First-principles data

As4 B3 In2 Sb1 in Cm by LDA -> N(E) within ~0.2 eV of EF 0.081 states/eV per atom
Ba1 In2 Sr1 Zn2 in P3̄m1 by HSE12 -> N(E) within ~0.2 eV of EF 0.291 states/eV per atom, Hill shear modulus 24.65 GPa, isotropic Young's modulus in the Voigt–Reuss–Hill (VRH) scheme 59.88 GPa, elastic stiffness c11 85.17 GPa, elastic stiffness c12 20.94 GPa, elastic stiffness c13 15.99 GPa
Ag1 Hf1 Zn1 in P4/nmm by HSE -> N(E) within ~0.2 eV of EF 0.411 states/eV per atom
Al1 Mg1 Sc2 in Fm3̄m by HSE -> N(E) within ~0.2 eV of EF 0.448 states/eV per atom, average Fermi velocity 4.626 10⁵ m/s
Ca1 La1 Si2 in Cmcm, lattice parameters set to BaLaSi₂ values by r2SCAN+D3(BJ) -> N(E) within ~0.2 eV of EF 0.464 states/eV per atom
Ni2 Pt3 Ru1 in P3m1, lattice parameters set to RuCo₃Ni₂ values by LAK -> N(E) within ~0.2 eV of EF 0.801 states/eV per atom, near-EF spin polarization -29.08 %, highest spin moment of any atom 0.950 μB
As4 Mg1 W1 Zn2 in I4̄2m by SOGGA11 -> N(E) within ~0.2 eV of EF 0.077 states/eV per atom
Te4 Ti1 Zr1 in C2/m, +1.2% strain applied along the [100] axis by r2SCAN+D3(BJ) -> N(E) within ~0.2 eV of EF 0.312 states/eV per atom, strain energy 0.434 meV per atom, tension-positive uniaxial stress 0.358 GPa